Computed values

Within HSE06, the B_Ga–V_N complex in GaN (total magnetic moment 0 μB for q = +3 and 1 μB for q = +2) (remark: one charge is never the lowest (negative U)) is found to have a ΔQ in the one-dimensional configuration coordinate diagram (+3/+2) of 4.20 amu^½ Å and a maximum displacement of any atom between the q = +3 and q = +2 geometries of 0.28 Å.

Within rev-vdW-DF2//r2SCAN+rVV10, the reaction OH* + AcOH → OAc* + H2O (surface group's replacement) on hydroxylated (111) surface of bixbyite-type In2O3, bearing 3.4 bridging OH groups per square nanometre (slab model with a 1.78 nm² lateral cell) (remark: not checked against measurements; a more strongly bound state lies off this path) is found to have an adsorption energy before reaction (negative if bound) of -0.67 eV.

A Zn atom (with a share of the trapped electrons; neighbours O at 1.95, 1.98 and 2.03 Å; nearest metal Zn at 2.45 Å; 2.58 Å from the defect) at interstitial H (charge -1; as a hydroxyl; nearest metals Zn at 2.3 Å, Ga at 2.4 Å, Ga at 2.5 Å, Zn at 2.6 Å and Ga at 3.3 Å) in amorphous Ga-Zn oxide (Ga:Zn = 2:1) was studied in LAK on r2SCAN geometries (remark: such values missed their lab check; a learned potential made the glass; it may ionize in a larger cell; metals trap two of the electrons), where its ⁶⁷Zn quadrupole coupling C_Q (eQV_zz/h) equals 13.9 MHz and its EFG tensor asymmetry equals 0.29.

the reaction Pt(CH3)2(cod)(g) + 10 O2(g) → Pt(s) + 10 CO2(g) + 9 H2(g) (cod: 1,5-cyclooctadiene) was studied in ωB97M-V with measured sublimation enthalpies (remark: this method missed its lab check), where its 298 K reaction enthalpy equals -41.24 eV.

Within r2SCAN+rVV10, the band of the antisymmetric C-H stretch of CH2 bonded to C and three Ru (one mode per cell) at the reacting site after the step ZnEt2 → ZnEt* + Et* on bare Ru(0001) (1.0 nm² cell) (remark: not checked against measurements; the product may have lower forms) is found to have a per-cell infrared absorption intensity for light polarized normal to the surface of 0.3 km/mol.

Within HSE06, interstitial H near the interface of amorphous Al2O3 on amorphous Si3N4 (2.3 Å into the amorphous Si3N4 from interface 2, bonded to 1 N at charge +1, bonded to 1 Al + 1 Si at charge -1) (remark: one site in one model; a metastable level; the H stays a proton, with its electrons on the stack's own atoms; this method missed its lab check; includes rebonding) is found to have an ε_vert(0→+1) − E_VBM(a-Si3N4) of 1.23 eV, a relaxation energy after the vertical transition from charge 0 to +1 of 2.50 eV and a ΔQ = (Σ mi ΔR_i²)^½ between charge states +1 and 0 of 3.8 amu^½ Å.

Within r2SCAN, lanthanum at the Σ5 (210)[001] symmetric tilt grain boundary in bcc molybdenum (area per solute atom of 0.89 nm²) (remark: only its sign was checked against measurements) is found to have a Rice-Wang ΔW_sep per solute, most favorable free-surface site on either side of the fracture (< 0 embrittling) of -3.42 eV and a change in work of separation per area, solute in the most favourable surface site on either side of the fracture of -0.62 J/m².

Within transition-state theory on rev-vdW-DF2//r2SCAN+rVV10, the reaction O-H* + Al(OMe)3 → O-Al(OMe)2* + MeOH (first ligand exchange) on hydroxylated α-Al2O3(0001), with 15.3 bridging OH per nm² (1.37 nm² cell) (remark: r2SCAN+rVV10 missed its lab check on barriers; the products lie above the transition state) is found to have a log10(k/s⁻¹) from the adsorbed state at 100 °C of 11.1, a log10(k/s⁻¹) from the adsorbed state at 200 °C of 11.5, a log10(k/s⁻¹) from the adsorbed state at 300 °C of 11.8 and a log10(k/s⁻¹) from the adsorbed state at 400 °C of 12.0.

cubic zinc-blende Al0.67Sc0.33N with 8.33% of the cations substituted by Ca and 8.33% by Si (zero stress, one Al24Sc16Si4Ca4N48 special quasirandom structure (SQS)) was studied in PBEsol (remark: the same calculation in HSE06 missed its lab check), where its calculated bandgap (counting any defect levels) equals 2.11 eV.

Within PBEsol ΔSCF on r2SCAN+rVV10 geometries, a C atom (bonded to 3 F and C) of intact adsorbed CF3COOH on clean (0001) surface of cobalt (surface coverage 1.19 nm⁻²) (remark: not checked against measurements) is found to have a C 1s binding energy shift with respect to C bound to 3 F and another C in gaseous CF3COOH (adsorbate-free surface's work function added) of -2.50 eV.

An O atom (of a hydroxyl; neighbours Zn at 2.06 Å (which has 5 O), Zn at 2.14 Å (6 O), In at 2.18 Å (6 O); H at 0.972 Å; 0.97 Å from the defect) at interstitial H (charge +1; as a hydroxyl; nearest metals Zn at 2.5 Å, Zn at 2.5 Å, Zn at 2.5 Å, In at 2.7 Å and In at 2.8 Å) in amorphous oxide of In and Zn in the atomic ratio 1:1 was studied in LAK with a full core hole on r2SCAN geometries (remark: such values missed their lab check; a learned potential made the glass; includes a lasting rearrangement of the glass), where its O K-edge XANES onset shift (same atom, with defect minus without) equals 1.64 eV and its shift in the center of gravity of the O K-edge absorption relative to the same atom without the defect equals 0.88 eV.

Vacancy-mediated migration of Be in NbC [Fm-3m] (Nb-site substitutional–vacancy pair, vacancy also on the Nb site) was studied in r2SCAN (remark: not checked against measurements; activation energies built on it missed their lab check), where its migration barrier in all three dimensions equals 3.24 eV and its highest saddle-point energy for solute jumps, relative to the most stable solute–vacancy pair equals 2.09 eV.

a short-circuited capacitor of tetragonal P4mm PbZr0.5Ti0.5O3(001) with O-terminated RuO2(101) electrodes (11 cation planes thick, ending in (Zr,Ti)O2, ordered alloy, rutile RuO2 strained to fit the film, abrupt single-domain model, planes counted from the interface that the polarization points away from) was studied in r2SCAN+rVV10 (remark: not checked against measurements; the electrode is strained by up to 5.5%; an electrode reconstructed), where its Bader charge averaged over the cations in cation plane 7 equals 2.47 e, its Bader charge averaged over the cations in cation plane 8 equals 1.40 e, its Bader charge averaged over the cations in cation plane 9 equals 2.46 e, its Bader charge averaged over the cations in cation plane 10 equals 1.36 e and its Bader charge averaged over the cations in cation plane 11 equals 2.43 e.

a Si dangling bond (backed by three O) near the interface of SiO2 on Si(110) (4.3 Å into the amorphous SiO2 from interface 2, total charge 0, reaction: Si• + HCl → Si-Cl + H) was studied in LC-ωPBE (remark: one path at one site in one model; not checked against measurements), where its reaction energy from isolated reactants to isolated products equals -0.20 eV.

A Ca_Be center in α-BeO was studied in r2SCAN with HSE06 band edges + a polaron self-interaction correction (remark: the carriers may be the host's own; such peaks were too low in GaN), where its vertical emission energy for radiative electron capture by the +1 state equals 6.91 eV.

a 2-atom W cluster on α-cristobalite SiO2(101) with 2.4 OSiMe3 and 2.4 OH per nm² (lowest flat-lying form) was studied in r2SCAN+rVV10 (remark: may include a change of the surface itself; an atom lies within the surface), where its shortest intracluster W–W distance equals 2.15 Å, its shortest distance to a surface H atom equals 2.31 Å, its overall charge state of the cluster from Bader charge analysis equals 0.33 e, its cluster net spin magnetic moment from Hirshfeld analysis equals 0.2 μ_B and its binding energy of the cluster to the surface, relative to the free cluster in the same frozen geometry (positive if bound) equals 1.37 eV.

Cl atom transfer from adsorbed MoCl4 to the Si-terminated Mo5Si3(110) surface, leaving MoCl3* was studied in optB88-vdW//rev-vdW-DF2 (remark: the same calculation in rev-vdW-DF2 missed its lab check; a bond is so stretched that an adsorbate may be little more than its pieces; the path may not begin at the reactant's pose; it probably has a faster way to split), where its Ea from the adsorbed reactant equals 0.01 eV.

Within HSE06-D3(BJ)//r2SCAN+rVV10, the etch step (*Cl)(*SbH)GaCl2 → the surface without it + GaCl3(g) (GaCl3 leaving; once the site has reacted with 3 HCl) on clean GaSb(110) (periodic surface cell, 1.58 nm² in area) (remark: not checked against measurements; no saddle was found) is found to have an activation energy of 1.66 eV.

Cl-doped wurtzite CdSe (P6₃mc) with Cl on 2.78% of the Se sites (4.9×10²⁰ cm⁻³) (periodically repeated neutral impurity, at the pure host's r2SCAN+rVV10 lattice constants, SOC not included) was studied in LAK on r2SCAN geometries (remark: not checked against measurements), where its EF − EC (rigid-band approximation, undoped host at the same electron concentration) equals 1.016 eV and its rigid-band density of states at the Fermi level of the undoped host at the same electron concentration equals 1.1e+21 per eV per cm³.

SiGe etching by aqueous HF2⁻ plus NH4⁺ (cluster Si(GeH3)3-GeH3, Si-Ge bond broken) (1 M pre-complexed etchant, +3 explicit H2O, direct reaction, no adduct formed) was studied in r2SCAN-D4/SMD//B3LYP-D4 (remark: this method missed its lab check), where its relative Gibbs energy of the pre-reactive complex (25 °C, separated reactants as zero) equals 28.2 kJ mol⁻¹, its free energy of activation for the first step (Si–F bond formation with Si–Ge bond scission and H transfer) measured from the separated reactants at 25 °C equals 114.4 kJ mol⁻¹, its ΔG of the intermediate vs. separated reactants (bond broken, new group bound to the center, 25 °C) equals 101.1 kJ mol⁻¹, its Gibbs free energy of the second transition state (H transfer) relative to the separated reactants at 25 °C equals 102.8 kJ mol⁻¹ and its relative free energy of the product complex (PC) at 25 °C, with the sum of the isolated reactants set to zero equals 10.5 kJ mol⁻¹.

The W_Hf–V_Hf complex in monoclinic HfO2 (total magnetic moment 0 μB for q = 0 and 1 μB for q = -1) was studied in r2SCAN (remark: one charge is never the lowest (negative U); such energies were too low in their lab check), where its vertical emission energy for radiative capture of an electron by the defect in charge state 0 equals 0.70 eV.

Within r2SCAN, an O atom (of a hydroxyl; neighbours Zn at 1.93 Å (which has 4 O), Zn at 2.08 Å (5 O), Zn at 2.14 Å (5 O); H at 0.976 Å; 0.98 Å from the defect) at interstitial H (charge -1; as a hydroxyl; nearest metals Zn at 2.3 Å, Zn at 2.4 Å, Zn at 2.5 Å, Zn at 2.6 Å and In at 2.8 Å) in amorphous In-Ga-Zn oxide (In:Ga:Zn = 2:1:3) (remark: such values missed their lab check; a learned potential made the glass; metals trap two of the electrons, and in HSE06 such forms are almost never as stable as charge +1; includes a lasting rearrangement of the glass) is found to have a C_Q (e²qQ/h) of ¹⁷O of -5.08 MHz and an EFG tensor asymmetry of 0.38.

Within PBEsol ΔSCF on r2SCAN+rVV10 geometries, an O atom (in Cl2MoO2; bonded to Mo, and to 2 Si of the surface) of reacted MoO2Cl2 (split into Cl2MoO (on O) and O (on Si)) on Si(111) surface with each topmost Si atom capped by one OH (surface coverage 0.87 nm⁻²) (remark: not checked against measurements; an idealized termination; other products may be lower) is found to have an O 1s binding energy shift relative to O bonded to Mo in gas-phase MoO2Cl2 of -2.36 eV.

Within ωB97M-V/SMD//B3LYP-D4, the first transition state in the aqueous cleavage of the Si-O bond of Si(OH)3-OH by water (6 further explicit waters, in pure water, associative path; at this point: Si-O forms and H transfer) is found to have a Wiberg index of the scissile Si–O bond to the leaving group of 0.59, a charge of the central Si in Knizia's intrinsic atomic orbital scheme of 1.88 e, a charge of the departing O atom in the intrinsic atomic orbital basis of -0.91 e and a Si-O Wiberg bond order (forming bond) of 0.46.

Within HSE06 on r2SCAN geometries, an O atom (of a hydroxyl; neighbours Ga at 1.92 Å (which has 4 O), In at 2.17 Å (6 O), In at 2.46 Å (6 O); H at 0.998 Å; 1.0 Å from the defect) at interstitial H (charge +1; as a hydroxyl; nearest metals Ga at 2.5 Å, In at 2.6 Å, Ga at 2.6 Å, In at 2.7 Å and In at 2.8 Å) in amorphous InGaZnO_x (In/Ga/Zn molar ratio 3/2/1) (remark: such values missed their lab check; a learned potential made the glass) is found to have a C_Q (e²qQ/h) of ¹⁷O of -4.37 MHz and an EFG tensor asymmetry of 0.48.

A surface As atom (bonded to 3 Ga, and to Ti of the adsorbate; 0.2 Å below the adsorbate-free surface's top heavy atom) beside the adsorbed product of the step Ti(NMe2)4 → Ti(NMe2)3* + NMe2* on clean GaAs(110) (surface coverage 0.74 nm⁻²) was studied in HSE06 ΔSCF on r2SCAN+rVV10 geometries (remark: its lab check passed, but had no case like this; its calibration, in a metal, may not carry over; the product may have lower forms), where its EB(As 3d5/2) (adsorbate-free surface E_vac = 0, calibrated to one experimental line) equals 45.79 eV.

Within HSE06, a Fe_Al center in AlN (charge -1, spin 2, about Cs symmetry, nucleus: Fe with 4 N at 2.02 to 2.08 Å, part of the defect and with the most spin) (remark: transition-metal guests' couplings missed their lab check; the orbital term is left out, and may be large) is found to have an isotropic ⁵⁷Fe hyperfine coupling constant A_iso of -14.1 MHz and a ⁵⁷Fe dipolar hyperfine parameter A_dip (A∥ = A_iso + 2A_dip) of 5.75 MHz.

a near-interfacial As-centered dangling bond (back-bond atoms: 2 Ga) in Al2O3-covered, As-terminated GaAs(001) (0.7 Å into the GaAs from interface 1, the upper As-terminated (001) face of GaAs against Al2O3, total charge 0, reaction: As-H → H in one of that atom's back bonds) was studied in r2SCAN (remark: one path at one site in one model; the bonds that change differ from those named; not checked against measurements), where its barrier for the forward reaction equals 1.69 eV.

Within binary-encounter-Bethe (BEB) theory on G0W0 levels//ωB97X-D3(BJ), gaseous TeH(iPr) (name: hydrido(isopropyl)tellurium) (remark: not checked against measurements) is found to have an energy of the electron-impact ionisation cross-section maximum of 62 eV.

Within RPBE on r2SCAN geometries, an Ir_Si center in NbSi2 [P6222] (chemical potentials bounded by the elemental phases or spontaneous vacancy formation, competing compounds not considered) (remark: not checked against measurements) is found to have a dissolution energy of Ir from bulk Ir (Nb-rich) of 0.45 eV and a dissolution energy of Ir from bulk Ir (Si-rich) of 1.24 eV.

Within ωB97M-V//ωB97X-D3(BJ), the gas-phase ligand exchange Ga(CH3)3 + SiCl(CH3)3 → Ga(CH3)2Cl + Si(CH3)4 (remark: not checked against measurements) is found to have an enthalpy of reaction at 298 K of -37.1 kJ mol⁻¹, a ΔG of reaction at 100 °C and 1 bar of -32.2 kJ mol⁻¹, a ΔG of reaction at 200 °C and 1 bar of -31.3 kJ mol⁻¹, a ΔG of reaction at 300 °C and 1 bar of -30.4 kJ mol⁻¹ and a ΔG of reaction at 400 °C and 1 bar of -29.5 kJ mol⁻¹.

the elementary step *Si3H8 → *SiH3SiHSiH3 + *H on the Ni/Si-terminated (010) facet of NiSi in the cell setting with b < a < c was studied in harmonic transition-state theory on RPBE//rev-vdW-DF2 (remark: the surface itself rearranges; an adsorbate has partly split; further bonds break past the saddle), where its log10 of the reverse rate constant in s⁻¹ at 300 °C, per site at unit coverages equals 5.4.